interstitial H near the interface of SiO2 on the polar faces of 4H-SiC, 0.3 Å into the amorphous SiO2 from interface 2, the C face, (000-1), of 4H-SiC against SiO2, bonded to 1 C + 1 Si at charge +1, bonded to 1 Si at charge -1 | DFT (r2SCAN) (remark: one site in one model; the same calculation in HSE06 missed its lab check) | transition level above valence band of 4H-SiC (+1/0): 1.12 eV
an O vacancy near the interface of Al2O3 on 4H-SiC(0001), 4.8 Å into the amorphous Al2O3 from interface 1, the Si face, (0001), of 4H-SiC against Al2O3, at a site bonded to 4 Al | TASK (remark: one site in one model; a lower structure may be missing; the same calculation in HSE06 missed its lab check) | transition level above valence band of 4H-SiC (+2/0): 1.39 eV